Simulation summary

Fe-Co compound Fe5Co2 (space group R-3m) / DFT-r2SCAN / Ep,mid/Ep,max of the three principal plasma energies: 1 / solar-weighted absorptance of a planar surface: 38 % / visible light transmittance of a film 10 nm thick: 24 % / plasmonic figure of merit −ε′/ε″ at 633 nm: 0.09 / spectral reflectance at 633 nm: 54 % / 633 nm reflectivity contrast between light polarizations: 3 points
Sb4As3S (space group Pm) / r2SCAN+rVV10 / E_form: 0.02 eV/atom
MgO7S2 (space group P-1) / DFT-r2SCAN / average sound velocity vm: 3.22 km s⁻¹ / longitudinal sound velocity along the fastest direction: 6.85 km s⁻¹ / minimum sound velocity over all directions: 2.02 km s⁻¹ / polycrystalline specific acoustic impedance ρv_L: 12.8 MRayl / Cahill minimum thermal conductivity κ_min at 300 K: 0.97 W/m·K
MgCd4Se5 (space group I-4), temperature: 300, mass of: Mg, mass: 112.4 / Boltzmann equation in r2SCAN+rVV10, with Mg's mass set to 112.4 / κl,avg (300 K, BTE, r2SCAN, mass of one element modified): 6.33 W/m·K / r2SCAN Boltzmann-transport lattice thermal conductivity κl along the best-conducting direction at 300 K after mass substitution on one element: 6.71 W/m·K / lowest directional κL at 300 K (r2SCAN, phonon BTE, mass of one element altered): 5.57 W/m·K / ratio of κph along the most conductive direction to that along the least conductive at 300 K with one element assigned a different mass (Boltzmann transport, r²SCAN meta-GGA): 1.21 / mean phonon thermal conductivity of the isotopically pure crystal at 300 K from the Boltzmann transport equation in r2SCAN, with the mass of one element altered: 6.45 W/m·K / mean phonon Γ/ω at 300 K (r2SCAN BTE, atomic mass of one species altered): 2.33 %
ordered In0.75Al0.25Sb (space group P-43m) / DFT-HSE06 / magnetization M: 0.00 Bohr magnetons per atom
FeNiSb (space group F-43m) / DFT-r2SCAN / E_form: -0.06 eV/atom
YAlN2 (yttrium aluminum nitride) (space group Pmc2_1) / Boltzmann equation in the hybrid HSE06 / off-diagonal fraction κOD/κL at 300 K from phonon Boltzmann transport at the HSE06 level: 0.62 % / κL,max/κL,min at 300 K (HSE06, BTE): 2.54 / lowest principal lattice thermal conductivity (LTC) at 300 K from an HSE06 phonon BTE calculation: 12.16 W/m·K / average phonon linewidth-to-frequency ratio at 300 K from the Boltzmann transport equation with HSE06: 1.00 % / average lattice thermal conductivity at 300 K (HSE06): 21.7 W/m·K
Tl6WO12 (thallium tungsten oxide) (space group R-3) / DFT-r2SCAN / E_form: -1.11 eV/atom
Ag2GeSeTe2 (space group Imm2) / r2SCAN+rVV10 / E_form: -0.07 eV/atom
LaYMn4Si4 (lanthanum yttrium manganese silicide) (space group P4/mmm), (001) facet / DFT-r2SCAN / WF: 2.11 eV
N3PSi (space group P2_1) / DFT-r2SCAN / E_form: -0.81 eV/atom
BaTaO3 (space group Pm-3m) / DFT-r2SCAN / net transport spin polarization along the majority-spin direction: 0.00 % / ωp,min over all directions: 4.89 eV / free-carrier plasma frequency along the direction where it is highest: 4.89 eV / bulk resistivity times mean free path, ρ0λ: 15.1 10⁻¹⁶ Ω m² / resistivity times electron mean free path along the axis where the product is smallest: 15.1 10⁻¹⁶ Ω m² / highest ρλ among the transport axes: 15.1 10⁻¹⁶ Ω m²